Simulation summary

## reaction Ru(C2H5)Cp(CO)2* → Ru(C2H5)(CO)2* + (Cp)* on Ru(10-15)
RPBE//rev-vdW-DF2 results
remark: this method puts whole depositions too far uphill
ΔE_rxn (species adsorbed separately): -1.96 eV

## hydroxylated anatase-phase TiO₂ (001), terminal OH site density 4.7 per nm², reaction O-H* + O-TiCl3* → (O)2TiCl2* + HCl (later ligand exchange; following O-H* + TiCl4 → O-TiCl3* + HCl; the grafted Ti is bonded to one O and one OH of the surface), periodic surface cell, 1.28 nm²
r2SCAN+rVV10 results
remark: not checked against measurements
ΔE to the non-interacting products (reaction energy): 0.46 eV
pre-desorption reaction energy (to adsorbed products): 0.21 eV
energy needed to release the adsorbed product into the gas phase: 0.25 eV

## clean (111) facet of Cu, reaction [C2F3O2]* + Ru(tmm)(CO)3 → [C2F3O2]Ru(tmm)(CO)2* + CO (Ru(tmm)(CO)3 = tricarbonyl(trimethylenemethane)ruthenium) at a full inhibitor layer of CF3COOH (bound by CF3COOH → C2O2F3* + ½ H2; 6.1 per nm²), simulation cell cross-section 1.48 nm²
optB88-vdW//r2SCAN+rVV10 results
remark: not checked against measurements
reaction energy with the products still adsorbed, referenced to the separated reactants: 1.81 eV
reaction energy including product desorption, relative to the separated reactants: 2.00 eV

## Re(0001) with 1.0×10¹⁴ O/cm² on its terrace, etch step *ReO + *O → ReO2(g) (the Re is an adatom, and takes O from the terrace), 1.05 nm^2 surface supercell
rev-vdW-DF2//r2SCAN+rVV10 results
remark: not checked against measurements
energy change of the surface reaction up to the adsorbed products, without desorption: 0.31 eV
reaction energy to the adsorbed product in its most stable configuration found: -0.20 eV